When the band of the Si-O stretch of O bonded to two Al and Si (mixed with the bend of OH bonded to two Al; skeletal bend at Si bonded to three C and O; one mode per cell) at the reacting site before the step O-SiMe3* + Al2Me6 → O-Al2Me5* + SiMe4 (earlier: SiMe3(NMe2) binds at O-H and loses NMe2 as HNMe2) on OH-terminated α-Al2O3(0001) with 15.3 bridging OH nm⁻² (in-plane cell area of 1.4 nm²) is calculated with PBEsol (remark: not checked against measurements; rough, from few k-points), the per-cell infrared absorption intensity summed over x and y in the surface plane is 67 km/mol.
When an ordered monolayer of the carboxylic acid C13H26O2 (R-COOH → RCOO* + ½ H2, R = dodecyl) on clean θ-TaN(0001) slab terminated in Ta (Γ = 5.38 molecules nm⁻², 2/cell) is calculated with r2SCAN+rVV10 on rev-vdW-DF2 geometries (remark: not checked against measurements), the work function of the bare surface is 5.24 eV.
When the zirconium-vacancy pair (Zr_{Al}–Vac_{N}) in aluminum nitride (AlN) (charge +1, spin 1/2, about Cs symmetry, nucleus: Al with 4 N at 1.87 to 1.89 Å, 3.18 Å from the atom with the most spin, mean of 2 alike) is calculated with r2SCAN on HSE06 geometries, the aluminum-27 nuclear quadrupole coupling eQV_zz/h is -3.26 MHz and the ∫(ρ↑ − ρ↓) dV over the atom's Voronoi cell is 0.003 electrons.
We ran PBEsol ΔSCF on r2SCAN+rVV10 geometries on a C atom (bonded to H, 2 C and Ru; one of 10 alike) of intact adsorbed RuCp2 on amorphous HfO2 with 6.7 F atoms/nm² (coverage 0.84 × 10¹⁴ cm⁻²) (remark: not checked against measurements; one small patch, and a learned potential made the glass; the surface is metastable, as it has a lower form) and found that its core-level C 1s binding-energy shift (relative to C bonded to H, 2 C and Ru in gaseous RuCp2) is 0.36 eV.